Q: What does DFT-r2SCAN give for Mg5Zn3 in I4/mcm?
A: The g(E_F) is 0.38 per eV per atom.

Q: What does r2SCAN+rVV10 give for PH4I in P4/nmm?
A: The V_zz(I) is 1.31 ×10²¹ V/m², the (V_xx − V_yy)/V_zz at the I site is 0.00, the modulus of the iodine nuclear quadrupole coupling e²Qq/h is 21.8 MHz and the frequency of the uppermost I NQR line is 6.53 MHz.

Q: What does r2SCAN+rVV10 give for Cs2ThTe3 in C2/m?
A: The m_e* is 1.20 mₑ.

Task: estimate the DFT-r2SCAN result for LaAmS3 in Pnma.
Answer: DOS at E_F with SOC 0.51 per eV per atom

Q: What does r2SCAN+U give for BaMoO3 in C222_1?
A: The magnetic moment is 0.0 μ_B/atom.

Task: estimate the r2SCAN+U result for YCu3Co4O12 in Im-3.
Answer: electron effective mass m_n* (density of states) 5.1 mₑ, effective conduction band density of states (300 K) 2.9e+20 per cm³, spacing of the two lowest CBs 0.00 eV, effective mass of holes 5.4 mₑ, m_h* (DOS) 14 mₑ and effective density of states in the valence band at room temperature 1.4e+21 per cm³

Task: estimate the r2SCAN+rVV10 result for Rb2BeSe2 in Ibam.
Answer: E_hull 0.0 meV atom⁻¹, atomisation energy per atom 3.42 eV per atom and density ρ 3.89 g/cm³

Task: estimate the DFT-r2SCAN result for YAu2Zn2Ga2 in R-3m.
Answer: ρλ product along the least favorable axis 19.6 ×10⁻¹⁶ Ω m²